Simulation summary

compound & functional & work of separation W$_{sep}$ [J/m2] & minimum distance across the interface d$_{min}$ [Å] & dipole potential step across the interface [eV] \\
\hline
P21/c Bi2O3(010) on Cmcm BaZnOS(110) & r2SCAN+rVV10 & 0.971 & 1.91 & -0.113 \\